Relaxed structures from a DFT study of the etch step *ZrF2 + *O + HF(g) + H2O(g) → *ZrF2-F + *O-H + H2O(g) (HF splitting its H-F bond over ZrF2 and O, with H2O as the proton's relay) on fluorinated monoclinic ZrO2(001), with 7.5 bridging F per nm²

They can include metastable forms, forms that only their symmetry keeps from distorting, and reference structures, such as a clean host or a free molecule. Many lattices were held, and may come from another functional. Learned potentials proposed many of the starting structures, and made any amorphous part.

A slab (17 F, 3 H, 57 O and 32 Zr atoms), relaxed in r2SCAN+rVV10 with the first 28 atoms held:
109
Lattice="10.2553 0 0 0 10.4642 0 0 0 27.5" pbc="T T F"
F 4.083 1.177 6
F 9.21 1.177 6
F 4.082 6.41 6.001
F 9.21 6.41 6
O 4.286 3.775 6.25
O 9.414 3.775 6.249
O 4.287 9.007 6.25
O 9.413 9.007 6.25
F 1.43 0.992 6.605
F 6.557 0.99 6.606
F 1.429 6.222 6.605
F 6.558 6.223 6.606
Zr 3.063 4.962 7.159
Zr 8.192 4.962 7.159
Zr 3.063 10.194 7.159
Zr 8.191 10.194 7.16
Zr 0.015 2.413 7.381
Zr 5.142 2.413 7.381
Zr 0.015 7.645 7.381
Zr 5.143 7.645 7.382
O 1.687 3.578 7.772
O 6.816 3.578 7.772
O 1.687 8.81 7.772
O 6.815 8.811 7.773
O 3.662 1.249 8.48
O 8.789 1.249 8.48
O 3.662 6.481 8.479
O 8.79 6.48 8.48
O 4.071 3.916 8.792
O 9.199 3.917 8.792
O 4.066 9.151 8.802
O 9.204 9.15 8.796
O 0.895 1.594 9.279
O 6.015 1.596 9.278
O 0.888 6.832 9.276
O 6.022 6.827 9.273
Zr 2.497 2.797 9.705
Zr 7.622 2.792 9.696
Zr 2.484 8.036 9.71
Zr 7.625 8.028 9.7
Zr 4.761 0.225 10.14
Zr 9.91 0.219 10.143
Zr 4.766 5.458 10.129
Zr 9.884 5.459 10.131
O 1.278 4.237 10.488
O 6.404 4.23 10.492
O 1.294 9.472 10.522
O 6.413 9.474 10.482
O 3.184 1.325 11.119
O 8.326 1.324 11.087
O 3.187 6.561 11.087
O 8.318 6.558 11.087
O 3.645 3.869 11.379
O 8.763 3.876 11.379
O 3.652 9.115 11.41
O 8.784 9.103 11.383
O 0.433 0.96 12.003
O 5.553 0.953 11.987
O 0.436 6.205 11.971
O 5.546 6.188 11.978
Zr 2.094 4.997 12.314
Zr 7.188 4.968 12.341
Zr 7.207 10.193 12.336
Zr 2.108 10.222 12.401
Zr 4.332 2.386 12.794
Zr 9.435 2.395 12.754
Zr 9.487 7.642 12.773
Zr 4.342 7.652 12.783
O 0.8 3.623 13.169
O 5.935 3.595 13.196
O 0.862 8.817 13.196
O 5.997 8.779 13.153
O 7.859 1.272 13.685
O 2.76 6.529 13.69
O 7.903 6.506 13.682
O 2.727 1.317 13.787
O 8.298 3.939 13.983
O 3.167 3.978 13.957
O 3.234 9.205 14.042
O 8.336 9.18 13.973
O 5.11 1.641 14.692
O 10.214 1.681 14.675
O 5.156 6.825 14.694
O 0.01 6.88 14.715
Zr 1.632 2.833 14.975
Zr 6.808 2.764 15.099
Zr 1.718 8.017 15.087
Zr 6.853 7.977 15.058
Zr 8.89 0.242 15.318
Zr 3.777 5.473 15.313
Zr 8.894 5.472 15.313
Zr 3.841 0.263 15.544
F 5.434 9.342 15.743
F 0.308 4.254 15.843
F 0.299 9.479 15.818
F 5.403 4.203 15.873
O 7.676 1.423 16.242
O 2.545 6.62 16.245
O 7.679 6.638 16.248
O 2.23 1.371 16.311
F 2.772 3.917 16.434
F 7.893 9.235 16.447
F 7.895 4.008 16.465
F 2.721 9.209 16.52
F 4.586 0.759 17.294
H 2.331 1.606 17.297
H 3.614 1.582 18.631
H 2.888 2.934 18.732
O 2.735 1.983 18.759

A slab (17 F, 3 H, 57 O and 32 Zr atoms), relaxed in r2SCAN+rVV10 with the first 28 atoms held:
109
Lattice="10.2553 0 0 0 10.4642 0 0 0 27.5" pbc="T T F"
F 4.083 1.177 6
F 9.21 1.177 6
F 4.082 6.41 6.001
F 9.21 6.41 6
O 4.286 3.775 6.25
O 9.414 3.775 6.249
O 4.287 9.007 6.25
O 9.413 9.007 6.25
F 1.43 0.992 6.605
F 6.557 0.99 6.606
F 1.429 6.222 6.605
F 6.558 6.223 6.606
Zr 3.063 4.962 7.159
Zr 8.192 4.962 7.159
Zr 3.063 10.194 7.159
Zr 8.191 10.194 7.16
Zr 0.015 2.413 7.381
Zr 5.142 2.413 7.381
Zr 0.015 7.645 7.381
Zr 5.143 7.645 7.382
O 1.687 3.578 7.772
O 6.816 3.578 7.772
O 1.687 8.81 7.772
O 6.815 8.811 7.773
O 3.662 1.249 8.48
O 8.789 1.249 8.48
O 3.662 6.481 8.479
O 8.79 6.48 8.48
O 4.07 3.918 8.794
O 9.198 3.917 8.794
O 4.073 9.151 8.797
O 9.196 9.15 8.801
O 0.89 1.595 9.277
O 6.019 1.597 9.281
O 0.891 6.829 9.277
O 6.016 6.832 9.277
Zr 2.493 2.795 9.7
Zr 7.623 2.798 9.703
Zr 2.495 8.028 9.701
Zr 7.615 8.034 9.71
Zr 4.775 0.222 10.142
Zr 9.89 0.226 10.136
Zr 4.763 5.457 10.132
Zr 9.887 5.46 10.134
O 1.276 4.234 10.495
O 6.409 4.238 10.492
O 1.282 9.47 10.492
O 6.418 9.473 10.51
O 3.193 1.327 11.093
O 8.317 1.326 11.097
O 3.189 6.557 11.088
O 8.316 6.563 11.09
O 3.64 3.878 11.381
O 8.772 3.872 11.386
O 3.65 9.105 11.388
O 8.78 9.114 11.406
O 0.426 0.959 11.988
O 5.553 0.956 12.002
O 0.42 6.194 11.987
O 5.557 6.199 11.981
Zr 2.072 4.982 12.336
Zr 7.211 4.98 12.338
Zr 2.075 10.203 12.338
Zr 7.228 10.221 12.381
Zr 4.329 2.409 12.765
Zr 9.454 2.395 12.782
Zr 4.353 7.641 12.774
Zr 9.469 7.653 12.786
O 0.823 3.595 13.195
O 5.94 3.604 13.172
O 0.858 8.798 13.173
O 5.977 8.822 13.193
O 2.732 1.286 13.707
O 7.879 1.309 13.714
O 2.764 6.52 13.689
O 7.885 6.53 13.695
O 3.177 3.959 13.979
O 8.305 3.972 13.978
O 3.204 9.193 13.983
O 8.343 9.212 14.032
O 5.083 1.675 14.699
O 10.239 1.664 14.713
O 0.01 6.866 14.717
O 5.127 6.887 14.718
Zr 1.671 2.794 15.055
Zr 6.792 2.797 15.067
Zr 1.698 8.004 15.082
Zr 6.84 8.014 15.085
Zr 3.78 0.234 15.304
Zr 3.763 5.485 15.324
Zr 8.89 5.479 15.326
Zr 8.885 0.287 15.473
F 0.302 4.233 15.843
F 0.321 9.429 15.801
F 5.423 9.486 15.817
F 5.426 4.257 15.853
O 7.466 1.397 16.239
O 7.653 6.633 16.248
O 2.526 1.41 16.274
O 2.537 6.652 16.251
F 2.756 3.993 16.455
F 7.927 3.974 16.467
F 7.85 9.211 16.504
F 2.782 9.254 16.469
O 9.644 0.8 17.503
H 2.126 1.113 17.616
H 0.27 0.744 17.964
H 9.055 1.396 17.978
F 1.719 0.886 18.499

A slab (17 F, 3 H, 57 O and 32 Zr atoms), relaxed in r2SCAN+rVV10 with the first 28 atoms held:
109
Lattice="10.2553 0 0 0 10.4642 0 0 0 27.5" pbc="T T F"
F 4.083 1.177 6
F 9.21 1.177 6
F 4.082 6.41 6.001
F 9.21 6.41 6
O 4.286 3.775 6.25
O 9.414 3.775 6.249
O 4.287 9.007 6.25
O 9.413 9.007 6.25
F 1.43 0.992 6.605
F 6.557 0.99 6.606
F 1.429 6.222 6.605
F 6.558 6.223 6.606
Zr 3.063 4.962 7.159
Zr 8.192 4.962 7.159
Zr 3.063 10.194 7.159
Zr 8.191 10.194 7.16
Zr 0.015 2.413 7.381
Zr 5.142 2.413 7.381
Zr 0.015 7.645 7.381
Zr 5.143 7.645 7.382
O 1.687 3.578 7.772
O 6.816 3.578 7.772
O 1.687 8.81 7.772
O 6.815 8.811 7.773
O 3.662 1.249 8.48
O 8.789 1.249 8.48
O 3.662 6.481 8.479
O 8.79 6.48 8.48
O 4.069 3.916 8.798
O 9.197 3.918 8.795
O 9.201 9.149 8.797
O 4.068 9.151 8.801
O 0.893 1.596 9.279
O 6.018 1.595 9.275
O 0.889 6.83 9.276
O 6.021 6.824 9.273
Zr 2.493 2.798 9.707
Zr 7.621 2.794 9.7
Zr 2.488 8.033 9.708
Zr 7.622 8.027 9.701
Zr 4.763 0.228 10.136
Zr 9.904 0.221 10.14
Zr 4.762 5.459 10.134
Zr 9.888 5.459 10.132
O 1.28 4.239 10.493
O 6.398 4.224 10.504
O 1.289 9.47 10.512
O 6.411 9.473 10.489
O 3.19 1.326 11.099
O 8.323 1.325 11.089
O 3.19 6.563 11.088
O 8.319 6.558 11.087
O 3.64 3.874 11.401
O 8.764 3.876 11.386
O 3.652 9.115 11.405
O 8.779 9.105 11.388
O 0.428 0.957 11.998
O 5.558 0.967 11.987
O 0.432 6.202 11.979
O 5.554 6.2 11.975
Zr 2.075 4.977 12.342
Zr 7.193 4.973 12.345
Zr 7.204 10.2 12.339
Zr 2.099 10.221 12.38
Zr 4.333 2.395 12.792
Zr 9.451 2.401 12.763
Zr 4.34 7.648 12.773
Zr 9.48 7.643 12.772
O 0.808 3.601 13.169
O 5.929 3.621 13.22
O 0.849 8.822 13.196
O 5.983 8.794 13.162
O 2.75 1.302 13.721
O 7.861 1.281 13.695
O 2.76 6.528 13.688
O 7.902 6.51 13.685
O 8.306 3.945 13.99
O 3.161 3.965 14.01
O 3.212 9.207 14.035
O 8.326 9.186 13.983
O 5.115 1.653 14.712
O 10.227 1.657 14.696
O 5.162 6.825 14.689
O 0.012 6.879 14.718
Zr 1.651 2.779 15.058
Zr 6.808 2.775 15.091
Zr 1.704 8.029 15.087
Zr 6.837 7.999 15.067
Zr 8.878 0.249 15.327
Zr 3.776 5.492 15.309
Zr 8.898 5.48 15.318
Zr 3.776 0.278 15.474
F 5.408 9.35 15.764
F 0.28 9.476 15.831
F 0.304 4.246 15.86
F 5.377 4.19 15.933
O 2.559 6.656 16.244
O 7.684 6.657 16.248
O 7.672 1.443 16.256
O 2.414 1.456 16.265
F 2.777 4.014 16.538
F 7.869 4.029 16.474
F 2.702 9.244 16.514
F 7.874 9.253 16.464
F 4.711 0.71 17.379
H 3.462 3.156 17.74
H 4.369 1.626 17.899
O 4.016 2.689 18.417
H 4.788 3.247 18.574
